DFT results

When melt-quenched amorphous Al0.57Si0.36P0.07O1.75 is calculated with r2SCAN+rVV10 (remark: a learned potential made the glass), the site-averaged Al Born charge is 2.72 e, the site-averaged O Born charge is -1.67 e, the site-averaged P Born charge is 3.54 e and the site-averaged Si Born charge is 3.13 e. We ran r2SCAN+rVV10 on melt-quenched amorphous Hf0.64Sc0.28Zr0.08OxNy (N/(N+O) = 0.22) (remark: a learned potential made the glass) and found that its site-averaged Hf Born charge is 4.92 e, its site-averaged N Born charge is -3.21 e, its site-averaged O Born charge is -2.63 e, its site-averaged Sc Born charge is 3.77 e and its site-averaged Zr Born charge is 5.07 e. When amorphous Ge25S67Se8 is calculated with r2SCAN+rVV10 (remark: a learned potential made the glass), the site-averaged Ge Born charge is 2.39 e, the site-averaged S Born charge is -0.83 e and the site-averaged Se Born charge is -0.55 e. When melt-quenched amorphous In0.78Zn0.13Sn0.09O1.48 is calculated with r2SCAN+rVV10 (remark: a learned potential made the glass), the site-averaged In Born charge is 3.27 e, the site-averaged O Born charge is -2.15 e, the site-averaged Sn Born charge is 3.97 e and the site-averaged Zn Born charge is 2.18 e.